RPBE ΔSCF on r2SCAN+rVV10 geometries predicts that a C atom (bonded to 3 H and C) of intact adsorbed HNEtMe on bare Ru(0001) (coverage 0.99 per nm²) (remark: its lab check passed, but had no case like this) has a C 1s binding energy (referenced to the Fermi level, calibrated to one measured line) of 284.68 eV.
PBEsol (partly with r2SCAN force constants) + T-matrix and Boltzmann transport gives a Nb atom occupying an In lattice site in indium gallium zinc oxide (ZnInGaO<sub>4</sub>) [R3m] (ordered model, q = +2, n<sub>def</sub> = 1×10²⁰ cm⁻³, without phonon-carrier scattering) (remark: the same calculation in r2SCAN missed its lab check on dopants that give free carriers; the defect's scattering is probably a little low; the change in the bonds probably reaches beyond the atoms calculated; the real, disordered material conducts heat much less well) a κ<sub>L</sub> ∥ c at 300 K of 14.1 W/(m·K).
ωB97M-V//r2SCAN+rVV10 predicts that the reaction Zn(C2H5)2(g) → ZnC2H5* + C2H5* (dissociative adsorption; ZnC2H5 goes to the As atom and C2H5 to the Ga atom) at two top atoms that face each other across a trough (bare Ga and bare As) on clean GaAs(110) surface (periodic surface cell, 1.35 nm²) (remark: r2SCAN+rVV10 missed its lab check on barriers) has a barrier height referenced to the adsorbed state of 0.12 eV, a saddle-point energy relative to the separated reactants of -0.86 eV, an E<sub>a</sub>,rev of 0.25 eV and a max(E<sub>j</sub> − E<sub>i</sub>) over all states i and later states j of the reaction path of 0.12 eV.
transition-state theory on RPBE predicts that the isolated Nb adatom on Co(0001) at an A step (square microfacet) (remark: the same calculation in r2SCAN+rVV10 missed its lab check on barriers; the prefactor is assumed, and may be tenfold off) has a Γ<sub>ex</sub> per path for step descent at 25 °C of 2.1e+09 s⁻¹, a Γ<sub>ex</sub> per path for step descent at 100 °C of 8.8e+09 s⁻¹, a Γ<sub>ex</sub> per path for step descent at 250 °C of 4.5e+10 s⁻¹ and a Γ<sub>ex</sub> per path for step descent at 400 °C of 1.1e+11 s⁻¹.
CCSD(T)//ωB97X-D3(BJ) gives the gas-phase protolysis Sn(CH3)4 + CH3OH → Sn(CH3O)(CH3)3 + CH4 a heat of reaction ΔH at 298 K of -54.1 kJ/mol.
harmonic transition-state theory on r2SCAN+rVV10//rev-vdW-DF2 gives the reaction [CH3][N]1[SiH2]2[N]([CH3])[C]12[CH3]* → [CH3][N]1[SiH]2[N]([CH3])[C]12[CH3]* + H* on Ni/Si-terminated NiSi(010) (axes b < a < c) (remark: the same calculation in rev-vdW-DF2 missed its lab check on barriers; a pose with a barely broken bond is lower) a 300 °C reverse rate constant per site at unit coverages, log10(k/s⁻¹) of 7.2.
HSE06 on r2SCAN geometries predicts that an O atom (bonded to 1 Ga and 2 Zn; to 1 Ga and 3 Zn without the defect; 3.01 Å from the defect) at an O vacancy (charge +2; the missing O was bonded to 2 Ga and 1 Zn; nearest metals Zn at 2.3 Å, Ga at 2.9 Å, Ga at 2.9 Å, Zn at 3.0 Å and Zn at 3.2 Å) in a-GaZnO (Ga:Zn = 1:5) (remark: such values missed their lab check; a learned potential made the glass; includes a lasting rearrangement of the glass) has a C_Q(¹⁷O) of 4.32 MHz.
rev-vdW-DF2//r2SCAN+rVV10 predicts that the etch step (*Si)2(*SiH)SiH + Br(g) → (*Si)2(*SiH)Si• + HBr(g) (Br• taking H) on Si(100)-(2×1):H with one H per dimer atom (supercell cross-section 1.18 nm²) (remark: r2SCAN+rVV10 missed its lab check on barriers; a barrierless path may exist; a lower path may exist; semilocal DFT tends to lower or remove radicals' barriers; the saddle may be that of another motion) has a ΔE‡ relative to the initial state of the path of 0.00 eV.
LAK on r2SCAN geometries predicts that an O atom (bonded to 3 Ga at 1.83 to 1.95 Å) in amorphous InGaZnO_x (In/Ga/Zn molar ratio 2/3/1) (melt-quench model no. 8, without defects) (remark: such values missed their lab check; a learned potential made the glass) has a C_Q(¹⁷O) of 5.06 MHz.
HISS predicts that interstitially incorporated O close to where an amorphous SiO<sub>2</sub> film meets a single layer of MoS<sub>2</sub> (0.1 Å into the monolayer MoS2 from interface 1, bonded to 1 S at charge 0, bonded to 1 S at charge -2, Fermi level at the VBM of monolayer MoS2, against O2 molecules) (remark: one site in one model; not checked against measurements) has a ΔE<sub>f</sub>, charge state 0 of -0.57 eV.
RPBE on rescaled rev-vdW-DF2 geometries predicts that surfaceward diffusion of C at C49-TiSi<sub>2</sub>(021) (Si termination) (axes a < c < b, 1.2 C atoms/nm², from its most stable site up to 2.37 Å deep to that on the surface) (remark: not checked against measurements; the real surface would probably be partly covered by its own adatoms) has an overall energy barrier without zero-point correction of 0.68 eV.
HSE06-D3(BJ)//r2SCAN+rVV10 with a ωB97M-V cluster correction gives the etch step (*C)3CH + F(g) → (*C)3C• + HF(g) (F• taking H) on diamond(111), with one H on each top C atom (0.88 nm² cell) (remark: not checked against measurements) a net reaction energy including product desorption, relative to the separated reactants of -1.41 eV, an energy of the adsorbed product state with respect to the separated reactants of -1.79 eV and a ΔE<sub>des</sub> of the gaseous product of 0.38 eV.
r2SCAN+rVV10 predicts that the etch step (*Si)GeF3 + HF(g) → *SiH + GeF4(g) (HF breaking the last Ge-Si back bond; once the site has reacted with 2 F2) on (2×1)-reconstructed Si<sub>0.5</sub>Ge<sub>0.5</sub>(100) surface with each dimer atom terminated by one fluorine atom (at the Ge that starts bonded to F at 1.70, F at 1.76, F at 1.76, F at 2.27 and Si at 2.37 Å, whose 2.37 Å bond breaks, 1.22 nm² cell) (remark: this method missed its lab check on barriers; may include the relief of strain in an etched pit; one random arrangement of the alloy; other bonds change too) has an E<sub>a</sub>,rev (from adsorbed products) of 1.77 eV.
r2SCAN meta-GGA predicts that Mn migration by the vacancy mechanism in NbC [Fm-3m] (on Nb's site, paired with a vacancy of Nb) (remark: not checked against measurements; activation energies built on it missed their lab check) has a migration barrier in all three dimensions of 4.47 eV and an E<sub>saddle</sub>,max (solute hops) − E<sub>min</sub> (solute–vacancy pair) of 2.14 eV.
PBEsol on HSE06 geometries gives a pair made of a W atom occupying a Hf lattice site and a Si atom occupying a Hf lattice site in monoclinic hafnia [P2<sub>1</sub>/c] (q = 0, S = 1, approximate C1 symmetry) a net spin magnetization summed over all Hf sites of 0.10 electrons, a net spin magnetization summed over all O sites of 0.49 electrons, a net spin magnetization summed over all Si sites of 0.01 electrons and a net spin magnetization summed over all W sites of 1.39 electrons.
r2SCAN meta-GGA predicts that an O atom (neighbours Ga at 1.86 Å (which has 4 O), Ga at 1.91 Å (5 O), Zn at 1.94 Å (4 O)) in a-GaZnO (Ga:Zn = 1:2) (melt-quench model no. 6, without defects) (remark: not checked against measurements; a learned potential made the glass) has an O 1s binding energy shift in the initial-state approximation, relative to the O mean in the pristine film of 0.01 eV.
r2SCAN+rVV10//rev-vdW-DF2 predicts that the surface reaction O<sub>2</sub>(a) → 2 O(a) on rhodium (211) precovered with 1.7 hfac per square nanometre (1.78 nm² cell, hfac: hexafluoroacetylacetonate) (remark: the same calculation in rev-vdW-DF2 missed its lab check on clean surfaces' barriers; the layer has a lower arrangement that the search missed; the search may have missed a lower arrangement of the layer; the slab's lower magnetic state isn't used) has an activation energy from the adsorbed reactant of 0.33 eV and a reverse reaction barrier with respect to separately adsorbed products of 3.05 eV.
ωB97X-D3(BJ) gives Nb(N(CH<sub>3</sub>)<sub>2</sub>)5(g) + OH(g) → Nb(CH<sub>3</sub>NCH<sub>2</sub>)(N(CH<sub>3</sub>)<sub>2</sub>)4(g) + H<sub>2</sub>O(g) a d(C-H) for the reacting bond of reactant 1 of 1.10 Å, a Mayer bond index for the C-H bond that reacts in the first reactant of 0.96, a Hirshfeld partial charge on the Nb atom of the first reactant of 0.85 e and a first-reactant Hirshfeld net charge on the reacting C of -0.08 e.
r2SCAN meta-GGA predicts that a Zn atom (bonded to 5 O; 3.18 Å from the defect) at an O vacancy holding one H (charge -1; as H on metal; the missing O was bonded to 1 In and 3 Zn; nearest metals Zn at 1.9 Å, Zn at 2.0 Å, Zn at 2.1 Å, In at 2.2 Å and Zn at 3.1 Å) in amorphous In-Zn oxide (In:Zn = 1:3) (remark: not checked against measurements; a learned potential made the glass; it may ionize in a larger cell; metals trap two of the electrons, and in HSE06 such forms are almost never as stable as charge +1; without the cell's charged background, about 0.2 eV higher per unit of positive charge; with the core hole its sign may differ) has a Zn 1s binding energy shift in the initial-state approximation, relative to the Zn mean in the pristine film of -0.14 eV and an initial-state ΔBE(Zn 1s) vs. the same atom without the defect of -0.01 eV.
scalar-relativistic MP2 gives an isolated pair of neutral Lu and Re atoms (lowest electronic state found, head-on collision, by centre-of-mass energy) (remark: not checked against measurements; lacks spin-orbit coupling, which matters here; far from CCSD(T), as second order isn't enough) a closest-approach distance at 3 eV of 1.755 Å, a closest-approach distance at 10 eV of 1.583 Å and a closest-approach distance at 30 eV of 1.406 Å.
LAK on r2SCAN geometries predicts that a Zn atom (bonded to 4 O at 1.94 to 2.08 Å) in a-InZnO (In:Zn = 2:1) (melt-quench model no. 4, without defects) (remark: such values missed their lab check; a learned potential made the glass; the sign means little, as η is near 1) has a C_Q(⁶⁷Zn) of 18.6 MHz.
r2SCAN+rVV10 gives the etch step PF3(g) → F (on 1 Ti) + PF2 (on 1 O and 1 Ti) (PF3 breaking its P-F bond) on tetragonal SrTiO<sub>3</sub>(001) (clean, TiO<sub>2</sub>-terminated) (1.21 nm^2 surface supercell) a ZPE correction to the activation energy from the adsorbed state of 0.00 eV, a ΔZPE of the transition state relative to the separated reactants of 0.02 eV, a ZPE contribution to the adsorption energy of the unreacted adsorbed state of 0.02 eV and a zero-point vibrational energy correction to the reaction energy, separated reactants to product of 0.05 eV.
LC-ωPBE-D3(BJ)/SMD//B3LYP-D4 predicts that the Si(NHSiH<sub>3</sub>)(NH<sub>2</sub>)<sub>2</sub>-NH<sub>2</sub> + NH<sub>4</sub>⁺/HF<sub>2</sub>⁻ reaction in water (Si–N cleavage, silicon nitride cluster model) (3 additional explicit water molecules, 1 M preassociated etchant, associative pathway) (remark: this method missed its lab check) has a ΔG(separated reactants → reactant complex) at 25 °C of 0.6 kJ/mol, a Gibbs energy of activation Δ‡G for TS1 measured from the isolated reactants (formation of the Si-F bond, 25 °C) of 19.2 kJ/mol, a relative Gibbs energy of the intermediate adduct (25 °C, separated reactants taken as zero) of -35.9 kJ/mol, a Gibbs energy at 25 °C of the second transition state, where the silicon–nitrogen bond breaks, referenced to infinitely separated reactants of -4.7 kJ/mol and a ΔG<sub>PC</sub> relative to isolated reactants (T = 25 °C) of -62.9 kJ/mol.
r2SCAN ΔSCF on HSE06 geometries gives a Ga atom (bonded to 1 H at 1.72 Å, 2 O at 1.95 to 2.03 Å and 2 Sb at 2.72 Å; 0.9 Å into the GaSb from the interface) in a stack of Al2O3 on Ga-terminated GaSb(001) (remark: atoms' shifts narrowly missed their lab check; one small model of the interface) a ΔE<sub>B</sub>(Ga 2p) referenced to the average line position inside the GaSb of 0.25 eV.